V<sub>2</sub>ReC in P6<sub>3</sub>/mmc, (10-11) facet by r2SCAN -> surface formation energy 2.87 J/m^2
Ti<sub>3</sub>SiC<sub>2</sub> in P6<sub>3</sub>/mmc, (20-21) facet by r2SCAN+rVV10 -> surface formation energy 2.50 J/m^2